Calculated properties

crystal & space group & functional & remark & directionally averaged hole effective mass (harmonic mean) [mₑ] \\
\hline
ordered Sr$_{0.5}$Ca$_{0.5}$Cd$_2$O$_3$ & C2 & DFT (r2SCAN) & doubtful & 1.016 \\